Calculated properties

Cd4Zn3HgSe4Te4 in Cm; HSE06 hybrid DFT (remark: doubtful: it includes the strain energy of another functional's geometry); energy of mixing from CdZnSeTe and CdHgSeTe in the R3m structure: -3.358 meV/atom